Simulation summary

Compound	Space group	Functional	Result
PbGe3Se4	R3m	HSE06	calculated E_g^dir 0.62 eV
LiMgAs	Pnma	HSE06+D3	calculated E_g^dir 1.42 eV; volumetric mass density 3.69 g cm⁻³; decomposition energy (negative if stable) 20 meV/atom